Calculated properties

- AlPO4 (C2, monoclinic): r2SCAN meta-GGA spontaneous polarisation 0.0 μC cm⁻², ferroelectric switching barrier (upper bound) 6.3 meV per atom, polar well depth ΔE per atom (upper bound) 6.3 meV per atom, E_nonpolar − E_polar 6.3 meV per atom
- Ca2ZnO3 (Cmc21, orthorhombic): r2SCAN meta-GGA spontaneous polarisation 19.9 μC cm⁻², ferroelectric switching barrier (upper bound) 8.1 meV per atom, polar well depth ΔE per atom (upper bound) 8.1 meV per atom, ideal polarisation reversal field (upper limit) 6.9 MV/cm, E_nonpolar − E_polar 8.1 meV per atom
- SiP2O7 (P63/m, hexagonal): r2SCAN meta-GGA spontaneous polarisation 0.0 μC cm⁻²
- KHC4O4Cl2 (P1, triclinic): r2SCAN meta-GGA spontaneous polarisation 4.7 μC cm⁻², ferroelectric switching barrier (upper bound) 0.9 meV per atom, polar well depth ΔE per atom (upper bound) 0.9 meV per atom, ideal polarisation reversal field (upper limit) 3.2 MV/cm, E_nonpolar − E_polar 0.9 meV per atom
- Ca2Nb2O7 (Cmc21): r2SCAN meta-GGA spontaneous polarisation 35.6 μC cm⁻², ferroelectric switching barrier (upper bound) 25.5 meV per atom, polar well depth ΔE per atom (upper bound) 25.5 meV per atom, ideal polarisation reversal field (upper limit) 13.5 MV/cm, E_nonpolar − E_polar 25.5 meV per atom
- ordered Mg0.75Hg0.25O (Pmn21, orthorhombic): r2SCAN meta-GGA spontaneous polarisation 76.7 μC cm⁻², ferroelectric switching barrier (upper bound) 59.9 meV per atom, polar well depth ΔE per atom (upper bound) 54.6 meV per atom, ideal polarisation reversal field (upper limit) 28.3 MV/cm, E_nonpolar − E_polar 54.6 meV per atom
- LaMoO4 (P4/nbm, tetragonal): r2SCAN+U spontaneous polarisation 0.0 μC cm⁻²
- Ag3MnF7 (Cm): r2SCAN+U spontaneous polarisation 12.0 μC cm⁻², ferroelectric switching barrier (upper bound) 13.3 meV per atom
- Bi2FeCrO6 (R3): r2SCAN+U spontaneous polarisation 92.5 μC cm⁻², ferroelectric switching barrier (upper bound) 57.2 meV per atom, polar well depth ΔE per atom (upper bound) 30.3 meV per atom, ideal polarisation reversal field (upper limit) 25.4 MV/cm, E_nonpolar − E_polar 30.3 meV per atom; vs measured: Bi2FeCrO6 (phase not stated): spontaneous polarisation = 60 μC/cm² (film, along [001], 77 K)
- BiInO3 (C2/c, monoclinic): r2SCAN meta-GGA spontaneous polarisation 0.0 μC cm⁻²
- CdBeS2 (Pmc21, orthorhombic): r2SCAN meta-GGA spontaneous polarisation 65.5 μC cm⁻², ferroelectric switching barrier (upper bound) 221 meV per atom, polar well depth ΔE per atom (upper bound) 221 meV per atom, ideal polarisation reversal field (upper limit) 42.6 MV/cm, E_nonpolar − E_polar 221 meV per atom
- Ca3Fe2TiO8 (P21, monoclinic): r2SCAN+U spontaneous polarisation 26.8 μC cm⁻², ferroelectric switching barrier (upper bound) 51.6 meV per atom, polar well depth ΔE per atom (upper bound) 51.6 meV per atom, ideal polarisation reversal field (upper limit) 40.8 MV/cm, E_nonpolar − E_polar 51.6 meV per atom
- Mn2HfSnO6 (R3, rhombohedral): r2SCAN+U spontaneous polarisation 55.9 μC cm⁻², ferroelectric switching barrier (upper bound) 30.3 meV per atom, polar well depth ΔE per atom (upper bound) 24.3 meV per atom, ideal polarisation reversal field (upper limit) 23.1 MV/cm, E_nonpolar − E_polar 24.3 meV per atom
- Sr4SnS5 (I4, tetragonal): r2SCAN+rVV10 spontaneous polarisation 11.2 μC cm⁻², ferroelectric switching barrier (upper bound) 6.7 meV per atom, polar well depth ΔE per atom (upper bound) 6.7 meV per atom, ideal polarisation reversal field (upper limit) 5.9 MV/cm, E_nonpolar − E_polar 6.7 meV per atom
- CsBiNb2O7 (Pmc21): r2SCAN meta-GGA spontaneous polarisation 36.0 μC cm⁻², ferroelectric switching barrier (upper bound) 48.7 meV per atom, polar well depth ΔE per atom (upper bound) 48.7 meV per atom, ideal polarisation reversal field (upper limit) 21.3 MV/cm, E_nonpolar − E_polar 48.7 meV per atom
- CsV4Se8O24Cl (I4): r2SCAN+U spontaneous polarisation 20.8 μC cm⁻², ferroelectric switching barrier (upper bound) 11.7 meV per atom
- Mg2NbMoO6 (R3, rhombohedral): r2SCAN+U spontaneous polarisation 69.0 μC cm⁻², ferroelectric switching barrier (upper bound) 60.4 meV per atom, polar well depth ΔE per atom (upper bound) 28.4 meV per atom, ideal polarisation reversal field (upper limit) 47.3 MV/cm, E_nonpolar − E_polar 28.4 meV per atom
- ScIn3S6 (R3, rhombohedral): r2SCAN meta-GGA spontaneous polarisation 69.3 μC cm⁻², ferroelectric switching barrier (upper bound) 191 meV per atom, polar well depth ΔE per atom (upper bound) 191 meV per atom, ideal polarisation reversal field (upper limit) 31.8 MV/cm, E_nonpolar − E_polar 191 meV per atom
- ZnO (P3m1, trigonal): r2SCAN meta-GGA spontaneous polarisation 87.6 μC cm⁻², ferroelectric switching barrier (upper bound) 160 meV per atom, polar well depth ΔE per atom (upper bound) 125 meV per atom, ideal polarisation reversal field (upper limit) 98.8 MV/cm, E_nonpolar − E_polar 125 meV per atom
- CuMg2TeO6 (P1, triclinic): r2SCAN meta-GGA spontaneous polarisation 65.2 μC cm⁻², ferroelectric switching barrier (upper bound) 68.5 meV per atom, polar well depth ΔE per atom (upper bound) 21.6 meV per atom, ideal polarisation reversal field (upper limit) 54.7 MV/cm, E_nonpolar − E_polar 21.6 meV per atom
- AlCr2VS6 (R3, rhombohedral): r2SCAN meta-GGA spontaneous polarisation 75.5 μC cm⁻², ferroelectric switching barrier (upper bound) 258 meV per atom, polar well depth ΔE per atom (upper bound) 258 meV per atom, ideal polarisation reversal field (upper limit) 57.6 MV/cm, E_nonpolar − E_polar 258 meV per atom
- SrCaMgSbAs (Cmc21): r2SCAN+rVV10 spontaneous polarisation 22.2 μC cm⁻², ferroelectric switching barrier (upper bound) 54.0 meV per atom, polar well depth ΔE per atom (upper bound) 54.0 meV per atom, ideal polarisation reversal field (upper limit) 22.2 MV/cm, E_nonpolar − E_polar 54.0 meV per atom
- BiF3 (Pnma, orthorhombic): r2SCAN meta-GGA spontaneous polarisation 0.0 μC cm⁻²
- NiSc2SnO6 (R3): r2SCAN+U spontaneous polarisation 90.1 μC cm⁻², ferroelectric switching barrier (upper bound) 170 meV per atom, polar well depth ΔE per atom (upper bound) 50.2 meV per atom, ideal polarisation reversal field (upper limit) 94.4 MV/cm, E_nonpolar − E_polar 50.2 meV per atom